gallium dangling bond back-bonded to three nitrogen atoms near the interface of SiO2 on polar GaN faces, 0.7 Å into the GaN from interface 1, the Ga face, (0001), of GaN against SiO2, total charge 0, reaction: Ga-H + HF → Ga-F + H2 / HISS (remark: one path at one site in one model; the H2 is bound to the site; an end point may not be fully relaxed; more than one step, with one saddle converged; not checked against measurements) / transition state (TS) energy with the non-interacting neutral passivated defect and HF gas molecule as the reference: 0.24 eV
SiO2 layer on Si(001) (model no. 2), Si dangling bond (backed by three Si, a centre of the Pb family) near the interface, 1.2 Å into the Si from interface 2, total charge 0, reaction: Si-H + HF → Si-F + H2 / HSE06 hybrid DFT (remark: one path at one site in one model; more than one step, with one saddle converged; not checked against measurements) / transition state (TS) energy with the non-interacting neutral passivated defect and HF gas molecule as the reference: 1.78 eV
Al DB with three N back bonds near the Si3N4/Al0.25Ga0.75N interfaces on the polar faces, 0.7 Å into the Al0.25Ga0.75N from interface 1, the metal face, (0001), of Al0.25Ga0.75N against Si3N4, total charge 0, reaction: among the atoms of Al-H + HF, a step that breaks Al-H and N-H and forms H-H / RPBE (remark: one path at one site in one model; a more direct path may be much lower; not checked against measurements) / transition state (TS) energy with the non-interacting neutral passivated defect and HF gas molecule as the reference: 0.05 eV
SiO2 on Si0.75Ge0.25(001) strained to Si, Si dangling bond (backed by two Si and one Ge, a model of the Pb1 centre) near the interface, 1.0 Å into the Si0.75Ge0.25 from interface 1, total charge 0, reaction: Si-H + HF → Si-F + H2 / HISS (remark: one path at one site in one model; not checked against measurements) / transition state (TS) energy with the non-interacting neutral passivated defect and HF gas molecule as the reference: 1.78 eV / reaction energy from isolated reactants to isolated products: -0.65 eV